formula, case, method, remark, ¹⁷⁷Hf A-tensor eigenvalue of smallest magnitude [MHz], intermediate-magnitude principal value of the ¹⁷⁷Hf hyperfine tensor [MHz], principal component of A(¹⁷⁷Hf) with the largest absolute value [MHz]
baddeleyite-type hafnia, "Rh_i defect, charge +2, spin 1/2, about Ci symmetry, nucleus: Hf with 7 O at 2.04 to 2.24 Å, 7.03 Å from the atom with the most spin, mean of 2 alike", hybrid DFT (HSE06), hardly checked against measurements for such a metal; the isotropic part lacks core polarization, 1.48, 1.53, 1.80